Compound & Symmetry & Theory & Result \\
\hline
Ga₂N₄W & No. 148 & r2SCAN meta-GGA & bulk elastic modulus 168 GPa \\
Al₅GaSc₂ & No. 139 & r2SCAN meta-GGA & E_form -0.5 eV atom⁻¹ \\